We ran DFT-PBE on Sn3SiC4 (space group P-43m) and found that its B$_{0}$ is 143 GPa. We ran SevenNet-l3i5 (machine-learned potential) on GeO2 (space group C2/m) (on the lattice of TiO2) and found that its B$_{0}$ is 45 GPa. When GeO2 (rutile type, P42/mnm) is measured, the bulk modulus is 265 GPa (K' fixed at 4, high-pressure X-ray diffraction). When NaRbAu$_{2}$ (space group Fm$\bar{3}$m, no. 225) is calculated with DFT-PBEsol, the B$_{0}$ is 34 GPa. When ZrSiC$_{2}$ (space group R3m, no. 160) is calculated with PET-OMAD-S+D3(BJ) (machine-learned potential), the B$_{0}$ is 167 GPa. When SnGe$_{2}$Si$_{2}$ (space group Cm, no. 8) is calculated with GFN1-xTB (tight binding), the B$_{0}$ is 74 GPa. When Ga$_{2}$Al$_{2}$SiO$_{8}$ (space group C2/m, no. 12) is calculated with DFT-PBEsol, the B$_{0}$ is 184 GPa. We ran MACE-MPA-0 (machine-learned potential) on NaAgSe (space group P4/nmm, no. 129) and found that its B$_{0}$ is 32 GPa. When Ti$_{4}$PdPt$_{3}$Ge$_{4}$ (space group P$\bar{4}$3m, no. 215) is calculated with PET-MAD-S 1.6 (machine-learned potential), the B$_{0}$ is 144 GPa. We ran SevenNet-l3i5 (machine-learned potential) on Hf3ZrN4 (space group Pm-3m) and found that its B$_{0}$ is 258 GPa. When Al2PAs (space group R3m) is calculated with DFT-PBEsol, the B$_{0}$ is 79 GPa. When perovskite TlMnF$_{3}$ is calculated with DFT-PBE (remark: not the ground state), the B$_{0}$ is 65 GPa. When ScNbP$_{2}$I$_{2}$ (space group Pm, no. 6) is calculated with PBE+D3(BJ), the B$_{0}$ is 23 GPa. When Sn$_{3}$SiO$_{8}$ (space group Immm, no. 71) is calculated with revPBE, the B$_{0}$ is 163 GPa. When HfFeCoNi (space group Pmm2) is calculated with MACE-MPA-0 (machine-learned potential), the B$_{0}$ is 150 GPa. We ran PET-OMat-S (machine-learned potential) on ScBi$_{2}$FeO$_{6}$ (space group C2/m, no. 12) and found that its B$_{0}$ is 108 GPa. When Ga$_{2}$AlP$_{3}$ (space group P3m1, no. 156) (cell parameters taken from Ga$_{2}$AlAs$_{3}$) is calculated with DFT-PBEsol, the B$_{0}$ is 48 GPa. We ran MACE-MPA-0 (machine-learned potential) on LaScCO (space group R3m) and found that its B$_{0}$ is 112 GPa. We ran DFT-r2SCAN on VMn$_{2}$Si (space group Fm$\bar{3}$m, no. 225) (remark: doubtful) and found that its B$_{0}$ is 105 GPa. When Pd (space group Fm-3m) is calculated with AM05, the B$_{0}$ is 205 GPa. Measurements on it find a bulk modulus of 180.8 GPa (298 K, isothermal). When NbMo (space group Pm$\bar{3}$m, no. 221) (cell parameters taken from WMo) is calculated with PET-OMat-S (machine-learned potential), the B$_{0}$ is 271 GPa. When CdMn2Te3 (space group P3m1) is calculated with MACE-MPA-0 (machine-learned potential), the B$_{0}$ is 41 GPa. When Ga$_{2}$Al$_{2}$N$_{3}$As (space group R3m, no. 160) is calculated with DFT-PBE, the B$_{0}$ is 125 GPa. When CsTlSnF6 (space group P3m1) is calculated with SevenNet-l3i5 (machine-learned potential), the B$_{0}$ is 11 GPa. When Ga$_{5}$PAs$_{4}$ (space group I$\bar{4}$m2, no. 119) is calculated with GFN1-xTB (tight binding), the B$_{0}$ is 58 GPa.